First-principles data

| compound | space group | system | functional | result |
|---|---|---|---|---|
| GaZnInO4 | R3m | N substituting for O (next to 1 Ga and 3 In), 1 in 16 | PBEsol | substitution energy 5.00 eV |
| indium(II) sulfide | C2/m, #12 | free-standing 2D crystal, 3L | LDA | hole mass (harmonic mean over directions) 1.280 m_e |
| barium zinc fluoride | Cmc21, #36 | (010) slab, thickness t = 7.3 Å | B3LYP | calculated smallest direct gap 7.154 eV |
| HfSn2S5Se | P3m1, #156 | neutral Hf antisite on the Sn site (Hf_Sn) (next to 6 S), cell size N_atoms = 36 | r2SCAN+D3(BJ) | calculated widest gap near the Fermi level 0.583 eV; calculated gap between filled and empty levels 0.583 eV |